DFT results

Ba2Au3GaAl4 (P-4m2) was studied in DFT-r2SCAN, where its Ga 4p orbital occupancy per atom equals 2.5, its centre of gravity of the occupied Ga 4p states with respect to the Fermi energy equals -2.91 eV, its Al 3p orbital occupancy per atom equals 2.4 and its centre of gravity of the occupied Al 3p states with respect to the Fermi energy equals -2.82 eV. Within DFT-r2SCAN, NbFeRuSn (F-43m) is found to have an unscreened intraband plasma energy of 2.48 eV, a lowest plasmon energy ħω_pl of 20.10 eV, an αs (opaque sample) of 47 %, a visible light transmission (VLT) through a 10 nm film of 19 % and an avg. Im ε_inter for λ from 800 to 2500 nm of 29. Within r²SCAN+rVV10 shifted to the HSE06 gap, C7H3NO6U (P2_12_12_1) is found to have a n∞ of 1.75, an optical dielectric constant of 3.06, a refractive index at 589 nm of 1.78, a long-wavelength Δn of 0.164, a 589 nm birefringence of 0.187 and an Abbe value of 30. Within r²SCAN+U, La8CoMn7O24 (Pm-3m) is found to have a Bader volume averaged over La sites of 17.7 Å^3, a Bader volume averaged over Co sites of 7.2 Å^3, a Bader volume averaged over Mn sites of 6.9 Å^3 and a Bader volume averaged over O sites of 11.4 Å^3. La5CoIrAu2 (Cmc21) was studied in DFT-r2SCAN, where its DOS at EF equals 0.78 per eV per atom. Ca2ScPd9 (P4/mmm) was studied in DFT-r2SCAN, where its calcium electric field gradient (Vzz) equals -0.03 ×10²¹ V/m², its scandium electric field gradient (Vzz) equals -0.17 ×10²¹ V/m², its EFG asymmetry (Sc) equals 0.00, its magnitude of e²qQ/h at the Sc site equals 0.880 MHz and its highest Sc NQR frequency equals 0.189 MHz. ScMn2Ge2 (I4/mmm) was studied in DFT-r2SCAN, where its ρ × λ (worst axis) equals 26.8 ×10⁻¹⁶ Ω m². Within r²SCAN shifted to the HSE06 gap, Cs2TiO(P2O7) (Pnma) is found to have a n∞ of 1.61, an optical dielectric constant of 2.59, a refractive index at 589 nm of 1.63, a long-wavelength Δn of 0.073, a 589 nm birefringence of 0.077 and an Abbe value of 55. Cu2MgSi4O12 (P-1) was studied in r²SCAN with spin–orbit coupling, where its spin-splitting energy ΔE (VB) equals 0.00 meV, its valence-band linear Rashba/Dresselhaus spin-splitting coefficient equals 0.00 eV Å, its spin splitting of the conduction band equals 0.00 meV and its conduction-band spin-splitting coefficient α equals 0.00 eV Å. Within DFT-r2SCAN, CaNiSi3 (I4mm) is found to have a DOS at EF of 0.27 per eV per atom. Sc5MgAg3 (P6_3/mcm) was studied in DFT-r2SCAN, where its Bader volume averaged over Sc sites equals 13.7 Å^3, its Bader volume averaged over Mg sites equals 10.5 Å^3 and its Bader volume averaged over Ag sites equals 36.7 Å^3. BaLa2ZnS5 (I4/mcm) was studied in DFT-r2SCAN, where its mean Bader charge on barium atoms equals 1.54 e, its mean Bader charge on lanthanum atoms equals 1.91 e, its mean Bader charge on zinc atoms equals 0.94 e and its mean Bader charge on sulfur atoms equals -1.26 e.